Calculated properties

SiHI2 adspecies on the Si termination of CoSi2(111)
functional: rev-vdW-DF2
remark: this method missed its lab check; some starts fell apart, so it may be short-lived
formation energy E_f with respect to gaseous HI, SiH4 and H2: -2.69 eV

amorphous SiO2 with 4.1 OH per nm², etch step (*O)SiF3 + HF(g) → *OH + SiF4(g) (HF breaking the last Si-O back bond, with a neighbouring group of the surface as the proton's relay; once the site has reacted with 1 HF), at a site where one Si atom starts bonded to F at 1.56, F at 1.57, F at 1.57, O at 1.59 Å, 1.45 nm² cell
functional: HSE06-D3(BJ)//r2SCAN+rVV10
remark: r2SCAN+rVV10 missed its lab check on barriers; a higher saddle may lie on the way; a lower path may exist; one patch of a glass that a learned potential made; one site of one small amorphous model; the saddle covers only a later part of the step; the saddle covers only part of the step; the surface is metastable, as it has a lower form
transition-state energy relative to the adsorbed products: 2.07 eV

gallium-doped ZrO2 in the polar Pca2_1 phase, Ga on 6.25% of cation sites with compensating V_O on 1.56% of O sites, (001)-oriented film at -2% biaxial strain, single Zr30Ga2O63 special quasirandom structure
functional: r2SCAN+rVV10
remark: not checked against measurements
cell parameter a: 5.156 Å
unit-cell parameter b: 4.950 Å
c: 5.143 Å

SiO2 on (001) silicon (model 2), Si atom (bonded to 1 H at 1.67 Å and 3 Si at 2.32 to 2.35 Å; bonded to the added H; 3.8 Å into the Si from the interface) at interstitial H (charge +1; 2.5 Å into the Si from the interface) in a stack
functional: HSE
remark: one small model of the interface
ground-state Si partial charge from intrinsic atomic orbitals: 0.10 e

amorphous In-Ga-Zn oxide (In:Ga:Zn = 1:3:2), O atom (bonded to 2 In and 2 Ga at 1.96 to 2.33 Å), defect-free, quenched sample 1
functional: r²SCAN
remark: such values missed their lab check; a learned potential made the glass
nuclear quadrupole coupling constant C_Q of ¹⁷O: 2.61 MHz
EFG asymmetry parameter η: 0.49

aqueous half-reaction [RuF(H2O)5]²⁺ + e⁻ ⇌ [RuF(H2O)5]⁺
functional: ωB97M-V/C-PCM//B3LYP-D4 with no outer waters and a literature proton hydration energy
remark: the same calculation in ωB97M-V/SMD missed its lab check
E°_red (vs. SHE): 0.96 V

amorphous In-Ga-Zn oxide (In:Ga:Zn = 1:1:2), In atom (bonded to 6 O; 3.42 Å from the defect) at an O vacancy holding two H (charge 0; as two H on metals; the missing O was bonded to 2 In and 2 Zn; nearest metals Zn at 2.1 Å, Zn at 2.2 Å, In at 2.2 Å, In at 2.5 Å and Zn at 3.5 Å)
functional: LAK on r2SCAN geometries
remark: such values missed their lab check, which had only other elements; a learned potential made the glass
indium-115 quadrupolar coupling C_Q: -122 MHz

pristine rutile TiO2(110) after substitution of 2 F for each of 0.9 O/nm², reaction O(surface) + F2(g) → 2 F(surface) + 1/2 O2(g), A = 1.15 nm² per surface cell
functional: RPBE//r2SCAN+rVV10
remark: not checked against measurements; a rebuilt layer, which a real surface needn't reach; sensitive to the slab's thickness
ΔE_r averaged over coverage from 0 to this value: -4.55 eV

CoCl2(10-14), reaction CoH2* → Co vacancy + CoH2(g) at a top Co atom (originally bonded to 5 Cl), 1.49 nm² cell
functional: HSE06-D3(BJ)//r2SCAN+rVV10
remark: not checked against measurements; a state may be metastable; includes a rearrangement of the surface
desorption energy (E_des) of the etch product: 2.07 eV

bare InP(110) following fluorine adsorption, 4.1 × 10¹⁴ cm⁻² F added, A = 1.47 nm² per surface cell
functional: r2SCAN+rVV10
remark: a rebuilt layer, which a real surface needn't reach
total number of ruptured back bonds in the cell: 2

gaseous PtBr4⁺, quartet, cation of: platinum tetrabromide
functional: ωB97M-V//ωB97X-D3(BJ)
remark: a ground state's spin is unsure
electronic spin-state splitting E_doublet − E_quartet: -0.20 eV

gas-phase electron-impact dissociative ionization e + MoCl2(CO)2 → MoCl(CO)2⁺ + Cl + 2e
functional: B2GP-PLYP-D3(BJ)//ωB97X-D3(BJ)
remark: not checked against measurements; a ground state's spin is unsure
thermochemical threshold E_th(0 K): 11.94 eV

amorphous InGaZnO4 with 6.9 OH per nm², reaction O-H* + Hf(NMe2)4 → O-Hf(NMe2)3* + HNMe2 (Hf(NMe2)4 = tetrakis(dimethylamido)hafnium), 1.16 nm² cell
functional: r2SCAN+rVV10
remark: one patch of a glass that a learned potential made; the slab has a lower form
d_TS(H–N) of the bond formed in the reaction: 1.45 Å
d_TS(Hf–O) of the bond formed in the reaction: 2.18 Å
O–H separation at the saddle point for the bond that breaks: 1.11 Å
Hf–N separation at the saddle point for the bond that breaks: 2.25 Å
lower bound on the saddle-point imaginary frequency: 478 cm^-1
zero-point vibrational energy (ZPVE) correction to the transition-state energy vs separated reactants: 0.04 eV

niobium mononitride (NbN) (space group P-6m2), vacancy-assisted Ru migration, N-site substitutional–vacancy pair, vacancy also on the N site
functional: RPBE on r2SCAN geometries
remark: not checked against measurements; a lower path may be missing; activation energies built on it missed their lab check
in-plane migration barrier, (001) plane: 3.11 eV
energy of the highest solute–vacancy exchange transition state above the lowest-energy solute–vacancy pair: 2.00 eV

CH3CC_ads → CH2CC_ads + H_ads on aluminum-terminated Al3Ta(110)
functional: optB88-vdW//rev-vdW-DF2
remark: the same calculation in rev-vdW-DF2 missed its lab check
activation energy (E_a) relative to the adsorbed reactant state: 1.39 eV

F⁻ attack on a SiH3-SnH3 cluster representing SiGeSn with Si–Sn bond rupture in aqueous medium, explicit solvation by 3 further H2O, 1 mol dm⁻³ etchant, by an associative mechanism
functional: DLPNO-CCSD(T)/CBS//B3LYP-D4 plus ωB97M-V/SMD solvation
remark: this method missed its lab check
activation free energy at 25 °C (largest rise from the reactants or any earlier minimum): 68.7 kJ/mol
base-10 logarithm of the per-bond Eyring rate in s⁻¹ at 25 °C and an etchant concentration of 1 mol L⁻¹: 0.7